DFT results

molybdenum mononitride (Pnma), vacancy-assisted Cd migration, Mo-site substitution plus Mo vacancy, b < c < a cell convention, element-rich limits at the elemental phases or spontaneous vacancy onset, ignoring other compounds by RPBE on r²SCAN geometries (remark: the same calculation in r2SCAN missed its lab check; the perfect host can distort, which makes this less sure; a structure wasn't relaxed in its final electronic state; diffusion in real samples may be far faster) => Ea for diffusion, equilibrium cv, Mo-rich 2.85 eV, Ea for diffusion, equilibrium cv, N-rich 2.41 eV
TaN (P-62m), Ag migration by the vacancy mechanism, on Ta's site, paired with a vacancy of Ta, rich limits set by the pure elements or spontaneous vacancies, ignoring other compounds by optB86b-vdW on r²SCAN geometries (remark: the same calculation in r2SCAN missed its lab check; may not be converged with the cell's size; diffusion in real samples may be far faster) => Ea for diffusion, equilibrium cv, Ta-rich 6.87 eV, Ea for diffusion, equilibrium cv, N-rich 4.19 eV
RhSi (Pnma), Co migration by the vacancy mechanism, on Rh's site, paired with a vacancy of Rh, axes b < a < c, rich limits set by the pure elements or spontaneous vacancies, ignoring other compounds by RPBE on r²SCAN geometries (remark: the same calculation in r2SCAN missed its lab check; an upper bound; diffusion in real samples may be far faster) => Ea for diffusion, equilibrium cv, Rh-rich 5.34 eV, Ea for diffusion, equilibrium cv, Si-rich 3.76 eV
OsAl (Pm-3m), vacancy-assisted Ca migration, Al sublattice, paired with V_Al, rich limits at the elemental references or the onset of spontaneous vacancy formation, other compounds not considered by PBEsol on r²SCAN geometries (remark: the same calculation in r2SCAN missed its lab check; an upper bound; diffusion in real samples may be far faster) => Ea for diffusion, equilibrium cv, Os-rich 5.98 eV, Ea for diffusion, equilibrium cv, Al-rich 6.69 eV
purple plague (Fm-3m), vacancy-assisted Cr migration, Al sublattice, paired with V_Al, rich limits at the elemental references or the onset of spontaneous vacancy formation, other compounds not considered by PBEsol on r²SCAN geometries (remark: the same calculation in r2SCAN missed its lab check; diffusion in real samples may be far faster) => Ea for diffusion, equilibrium cv, Au-rich 2.19 eV, Ea for diffusion, equilibrium cv, Al-rich 2.87 eV
gold (Fm-3m), vacancy-assisted Co migration, substitutional on the Au site, paired with V_Au by PBEsol on r²SCAN geometries (remark: the same calculation in r2SCAN missed its lab check on differences between solutes) => activation energy for diffusion including vacancy formation, thermal equilibrium vacancies 1.55 eV, Ea for diffusion at constant cv 0.89 eV
diniobium nitride (P-31m), vacancy-assisted Ge migration, Nb sublattice, paired with V_Nb, rich limits at the elemental references or the onset of spontaneous vacancy formation, other compounds not considered by PBEsol on r²SCAN geometries (remark: the same calculation in r2SCAN missed its lab check; diffusion in real samples may be far faster) => Ea for diffusion, equilibrium cv, Nb-rich 5.71 eV, Ea for diffusion, equilibrium cv, N-rich 4.10 eV
Ti2CN (I41/amd), vacancy-assisted Ni migration, atomically ordered alloy, impurity substituting for titanium and paired with a vacant titanium site by RPBE on r²SCAN geometries (remark: the same calculation in r2SCAN missed its lab check; diffusion in real samples may be far faster) => equilibrium-vacancy diffusion activation energy with μ_Ti set to bulk Ti 8.16 eV